monoclinic RbSb2 (rubidium antimonide) in C2/m, (110) surface plane, 15.9-Å-thick slab | DFT-LDA | calculated band gap 0.00 eV